First-principles data

Crystal, Space group, Functional, Result
monoclinic Ru3IrO8, C2/m, PBEsol, formation energy -1.1 eV/atom
Cd3BeZnSeTe4, C222, PBE, electron effective mass 0.09 m_e